Computed values

| Compound | Case | Theory | Remark | Mean reaction energy (from zero up to this coverage) [eV] | Mean reaction energy (from 4.1 per nm² up to this coverage) [eV] |
|---|---|---|---|---|---|
| GaN(10-10) with 6.1 × 10¹⁴ NH2 cm⁻² replaced by F, starting from one NH2 per top Ga and one H per top N | reaction NH2(surface) + HF(g) → F(surface) + NH3(g), 0.99 nm² supercell | HSE06//r²SCAN+rVV10 | not checked against measurements | -0.75 | -0.46 |